Crystal, Symmetry, System, Theory, Remark, Result
the transition state for diffusion of H into the Cu(111) surface, -, "2.0 H atoms/nm², between its most stable site on the surface and that up to 2.15 Å deep", rev-vdW-DF2, -, H height above the topmost atoms of the clean surface -0.38 Å; shortest H–Cu distance 1.64 Å; AIM atomic charge q_H -0.24 e
OH-terminated amorphous HfO₂ (6.7 OH nm⁻²), -, "reaction O-H* + Hf(OtBu)4 → O-Hf(OtBu)3* + tBuOH (Hf(OtBu)4 = tetrakis(tert-butoxo)hafnium) at a full inhibitor layer of acetylacetone (enol) (bound by Hacac + OH* → C5H7O2* + H2O; 3.3 per nm²), 1.19 nm² cell", r²SCAN+rVV10, "not checked against measurements; from a constrained structure, not a true saddle; one patch of a glass that a learned potential made", "transition-state energy relative to the separated reactants 3.13 eV; shift of the transition-state energy by the inhibitor, inhibited less uninhibited surface, each at its best site 5.20 eV"
α-cristobalite SiO₂(101) surface with a single-silanol density of 4.9 nm⁻², -, "reaction Hf-O-H* + ZrCl4 → Hf-O-ZrCl3* + HCl (next cycle's ligand exchange; following O-H* + HfCl4 → O-HfCl3* + HCl and then O-HfCl3* + H2O → O-HfCl2(OH)* + HCl and then O-HfCl2(OH)* + H2O → O-HfCl(OH)2* + HCl and then O-HfCl(OH)2* + H2O → O-Hf(OH)3* + HCl; the grafted Hf is bonded to one O and one OH of the surface), 1.63 nm² cell", RPBE//r²SCAN+rVV10, r2SCAN+rVV10 missed its lab check on barriers; a lower path may exist, transition-state energy relative to the separated reactants 0.50 eV; reverse activation energy from the adsorbed products 0.06 eV
V_O with added Cl near the a-HfO₂/a-In₂O₃ interface, -, 2.4 Å into the amorphous In2O3 from interface 1, TASK, one site in one model; shallow levels aren't counted; includes a wider rearrangement of the stack, stable charge state at the VBM of amorphous In₂O₃ 3 e; equilibrium charge state at EF = EC in a-In₂O₃ 1 e
C1 Si1, "P6₃mc, No. 186", "B on C's site at the C core of the Frank partial of vacancy type, 4H polytype, Burgers vector 1/4[0001], line along ⟨11-20⟩, fault plane (0001), lowest core structure found, one defect per 12.3 Å of line", HSE06 on r²SCAN geometries, the same calculation in r2SCAN missed its lab check in Si, "defect–dislocation interaction energy at EF = Eg/2 above the VBM, attraction counted as positive, charge 0 at the core and -1 in bulk 2.24 eV; binding energy to the dislocation in charge state 0 (positive = attractive) 3.22 eV; binding energy to the dislocation in charge state -1 (positive = attractive) 2.03 eV"
clean molybdenum (110) surface, -, "imidazole adsorbed, 1.12 nm² cell", transition-state theory on optB88-vdW//r²SCAN+rVV10, not checked against measurements, activation energy for molecular desorption from the Arrhenius equation at 250 °C 2.15 eV; log10 k_des (k_des in s⁻¹) for desorption of the intact molecule at 150 °C -7.1; log10 k_des (k_des in s⁻¹) for desorption of the intact molecule at 250 °C -2.1; log10 k_des (k_des in s⁻¹) for desorption of the intact molecule at 350 °C 1.2; log10 k_des (k_des in s⁻¹) for desorption of the intact molecule at 450 °C 3.5
Al1 N1, "P6₃mc, No. 186", "ordered alloy with C on 1 of 8 Al sites, wurtzite structure, neutral Al7CN8 cell of symmetry P3m1, in tension along [0001], other stresses relaxed", r²SCAN, "not checked against measurements; run without spin, though a magnetic state lies lower at the highest stress; earlier instabilities weren't tested; the crystal gives way abruptly", ideal strength in tension (first peak of the true stress vs. strain curve) 25.0 GPa; engineering strain corresponding to the ideal tensile strength 8.4 %
the reaction Ta(CH3O)4* → Ta(CH3O)3* + CH3O* on Si-terminated TaSi2(10-12), -, -, RPBE//rev-vdW-DF2, -, Ea from the adsorbed reactant 1.16 eV
reaction Ru(CH2CHCH2)2(cod)* → Ru(cyclo[CCH2CH2CHCHCH2CH2CH])(CH2CHCH2)2* + H* on Ru(0001), -, "cod: 1,5-cyclooctadiene", RPBE//rev-vdW-DF2, this method puts whole depositions too far uphill, ΔE of reaction with adsorbates at infinite separation -0.89 eV
gaseous [InMe2Br]2, -, -, PBE0-D3(BJ), -, "coordination bond length In-C, central atom to ligand 2.134 Å; coordination bond length In-Br, central atom to ligand 2.730 Å; IAO atomic charge at the In centre 0.87 e; central-atom In charge from Bader charge analysis 1.29 e; M···M distance (M = central atom) 3.843 Å"
Al(iPr-amd)I2 adsorbed on Al/Co-terminated CoAl(110), -, "iPr-amd: N,N'-diisopropylacetamidinate", detailed balance with unit sticking on r²SCAN+rVV10//rev-vdW-DF2, the same calculation in rev-vdW-DF2 missed its lab check on binding energies; an adsorbate has partly split; the slab's lower magnetic state isn't used, log10 of the thermal desorption rate constant k_des in s⁻¹ at 200 °C -22.1; log10 of the thermal desorption rate constant k_des in s⁻¹ at 300 °C -15.0; log10 of the thermal desorption rate constant k_des in s⁻¹ at 400 °C -10.0
gaseous HfCl3(NMe2)⁺, -, "doublet, cation of: trichloro(dimethylamido)hafnium", ωB97X-D3(BJ), -, zero-point energy correction 2.286 eV
bare Au(111) substrate, -, "ordered monolayer of the thiol C12H26S (R-SH → RS* + ½ H2, R = dodecyl), 5.49 molecules per nm², 2 per cell", r²SCAN+rVV10 on rev-vdW-DF2 geometries, not checked against measurements; without the herringbone reconstruction, surface work function prior to functionalisation 5.28 eV
aqueous-phase reaction WO₂(OH)₂(H₂O)₂ → WO₃(OH)⁻ + 2 H₂O + H⁺, -, -, ωB97M-V/C-PCM//B3LYP-D4 with no outer waters and a literature proton hydration energy, the same calculation in ωB97M-V/SMD missed its lab check, acid ionization constant (pK_a) at 25 °C 1.0
slab of Si(111) whose top-layer atoms are each capped with one H, -, "etch step (*Si)3Si• + F2(g) → (*Si)3SiF + F(g) (the dangling bond taking F from F2), 1.15 nm² cell", r²SCAN+rVV10, this method missed its lab check on barriers; no saddle was found; semilocal DFT tends to lower or remove radicals' barriers, Ea from the start of the path 0.00 eV
"titanium at a Σ5 coincidence-site-lattice symmetric tilt boundary in fcc Rh, (310) plane and [001] tilt axis", -, "substituting for Rh, 4.38 solute atoms per nm²", r²SCAN, -, shortest Ti-Rh contact 2.59 Å; titanium solute charge by Bader partitioning 1.56 e; expansion normal to the boundary relative to the clean boundary 0.02 Å
InGaZnO₄ in the R3m structure with 6.25% H occupancy of the O positions (dopant density 3.1×10²¹ cm⁻³), -, "crystal with Ga and Zn in separate layers, periodic array of neutral dopants, site beside 1 Ga and 3 Zn, at the undoped r2SCAN lattice, no spin-orbit coupling", LAK on r²SCAN geometries, the same calculation in HSE06 missed its lab check, theoretical band gap change of the undoped host at the same electron concentration in a jellium background 0.034 eV; shift of the absorption edge to higher energy in the dopant-free host with the same number of extra electrons in jellium 2.003 eV; optical effective mass for the same electron doping modelled by a uniform neutralising background instead of dopants 0.644 m₀; unscreened free-carrier plasma energy of the undoped crystal with as many electrons and a uniform neutralising background 2.56 eV
Rh(CH3)F5 adsorbed on Al/Rh-terminated RhAl(110), -, -, r²SCAN+rVV10//rev-vdW-DF2, "the same calculation in rev-vdW-DF2 missed its lab check; some starts fell apart, so it may be short-lived", "energy of formation from Rh(s), CH₄(g), HF(g) and H₂(g) 0.64 eV"
wurtzite ZnO, P63mc, "N on O's site, charge +2, spin 1/2, about Cs symmetry, nucleus: O with 1 N at 1.36 Å and 1 Zn at 2.00 Å, 1.36 Å from the atom with the most spin", HSE06, this charge is never the stable one, "¹⁷O A_iso -35.9 MHz; axial component of the ¹⁷O hyperfine tensor, (A∥ − A_iso)/2 -61.2 MHz; e²qQ/h for ¹⁷O -10.9 MHz; quadrupole asymmetry parameter 0.77; net unpaired spin inside the atomic Voronoi polyhedron 0.351 electrons; s-projected spin magnetization within the atom's PAW sphere 0.007 electrons"
substitutional Si on the Al site at the Σ5 (310)[001] symmetric tilt grain boundary in L1₂-ordered Al₃Sc, -, "substituting on the most open Al site, one solute atom per 1.06 nm²", r²SCAN, not checked against measurements, "segregation energy E_seg (zero: solute substituting in bulk Al₃Sc, negative: bound) -0.18 eV"
GeO₂ glass, -, "reaction Ge-O + H2 → Ge-H + H-O of one molecule with one Ge-O bond, mean over 3 typical bonds", PBE0-D3(BJ) on r²SCAN+rVV10 geometries, "barely checked against measurements; a learned potential made the glass; probably about 0.2 eV too low, to judge by coupled cluster on molecules; reducing the cations instead may be far more favourable", barrier height ΔE‡ relative to the infinitely separated molecule and glass 2.09 eV; E_act with respect to the molecule's most favorable state next to the bond 2.19 eV
B-Ta₂O₅, -, Li_{Ta} defect, HSE06, this charge state isn't settled, "shortest Li–O separation, defect charge +2 1.86 Å; off-center displacement of Li (charge state +2) 0.62 Å; shortest Li–O separation, defect charge +1 1.82 Å; off-center displacement of Li (charge state +1) 0.69 Å; shortest Li–O separation, defect charge 0 1.81 Å; off-center displacement of Li (charge state 0) 0.69 Å"
gas-phase dissociation SnH3(NHMe)⁺ → SnH3⁺ + NHMe, -, -, ωB97M-V//ωB97X-D3(BJ), not checked against measurements, E_diss at 0 K 2.39 eV
reaction Al(hfac)Cl* → AlCl* + hfac* on Al-terminated θ-CuAl2(001), -, hfac: hexafluoroacetylacetonate, RPBE//rev-vdW-DF2, this method puts whole depositions too far uphill; the surface itself rearranges, ΔE of reaction with adsorbates at infinite separation 0.45 eV
P42/nmc tetragonal ZrO₂ containing 6.25% silicon on the metal sites, -, "clamped to the polar phase's (001) plane at -1% biaxial strain, in its own lowest orientation, one quasi-random Zr30Si2O64 cell", r²SCAN+rVV10, "not checked against measurements; the tetragonal cell is distorted, and is tetragonal only on average", mean electronic dielectric constant 4.95
a Ga vacancy with added H near the interface of amorphous Al2O3 on amorphous InGa3Zn2O8, -, 2.2 Å into the amorphous InGa3Zn2O8 from interface 1, r²SCAN, one site in one model; includes a wider rearrangement of the stack; the defect moves or rebonds away from this site; not checked against measurements, "binding energy with respect to atomic H (positive = exothermic binding), q = -1 → -1 3.96 eV"
"strontium-doped Hf₀.₅Zr₀.₅O₂ in the polar Pca2_1 phase, Sr on 6.25% of cation sites with compensating V_O on 3.12% of O sites", -, "(001) film at -2% biaxial strain, one quasi-random Hf15Zr15Sr2O62 cell", PBEsol, not checked against measurements, "orientationally averaged static dielectric constant, clamped cell 23.1; out-of-plane static dielectric constant at fixed strain 25.9; mean electronic dielectric constant 5.21; static dielectric constant along the long a axis at fixed strain 20.4; low-frequency dielectric constant along [010], clamped cell 22.9; static dielectric tensor component ε33 at fixed strain, with 3 along the polar axis c 25.9"
aqueous half-reaction [RuF(OH)3(H2O)2] + H⁺ + e⁻ ⇌ [RuF(OH)2(H2O)3], -, -, r²SCAN-D4/SMD//B3LYP-D4 with 12 explicit outer waters, the method's mean absolute error on like measurements is 0.30 V, standard reduction potential vs. SHE 0.30 V
HfZrO4, Pc, "Al on Hf's site, polar orthorhombic phase, Hf and Zr in alternate (001) planes, charge 0, spin 1/2, about C1 symmetry, nucleus: O with 1 Al at 1.97 Å, 1 Zr at 2.40 Å and 1 Hf at 2.44 Å, with the most spin", HSE06, "a lower, rearranged state exists", "¹⁷O A_iso -50.0 MHz; axial component of the ¹⁷O hyperfine tensor, (A∥ − A_iso)/2 -124 MHz; e²qQ/h for ¹⁷O -13.4 MHz; quadrupole asymmetry parameter 0.28; net unpaired spin inside the atomic Voronoi polyhedron 0.824 electrons; s-projected spin magnetization within the atom's PAW sphere 0.012 electrons"
fluorine substituting for oxygen in amorphous indium gallium zinc oxide (In:Ga:Zn = 10:1:1), -, "Fermi level at the conduction band minimum, against ½F2 and ½O2", HISS, "a learned potential made the glass; not checked against measurements; the sites that gave a value needn't be typical; some sites trap no further electrons; some of its traps are shallow in r2SCAN, and may ionise in a larger cell", SD of E_form over sites (charge state -1) 1.03 eV
ferroelectric LiNbO₃, "R3c, No. 161", "B_{O} defect, with the pure elements as reservoirs", r²SCAN with HSE06 band edges, an unsure finite-size correction; not checked against measurements, defect formation energy with EF halfway between the VBM and CBM -0.62 eV; equilibrium charge state for a mid-gap Fermi level 5 e
the reaction NbCp(CO)3* → Nb(CO)3* + (Cp)* on Si-terminated NbSi2(10-12), -, -, RPBE//rev-vdW-DF2, "the surface itself rearranges; the saddle has no imaginary mode on a rigid slab; the barrier may be too low, as DFT didn't follow the whole path; the barrier may be far too high, as the path may not begin at the reactant's lowest pose; DFT didn't follow the whole path", Ea from the adsorbed reactant 1.90 eV